Computed values

We ran LDA on ordered Ta₀.₅Nb₀.₅Ir₂ (P1) (remark: doubtful: it includes the strain energy of another functional's geometry) and found that its energy of mixing from TaIr2 and NbIr2 in the C2/m structure is 0.476 meV/atom.